DFT results

4H-carborundum in No. 186, Ti replacing Si, 1×10²⁰ cm⁻³ neutral defects on silicon k sites in 4H, averaged over crystal directions by PBEsol (partly with r²SCAN force constants) + T-matrix and Boltzmann transport (remark: the same calculation in r2SCAN missed its lab check; from a small supercell, whose images affect the defect strongly) -> lattice thermal conductivity at 300 K with defect scattering from the mass difference only 320 W m-1 K-1, lattice thermal conductivity at 300 K with defect scattering from force-constant changes only 274 W m-1 K-1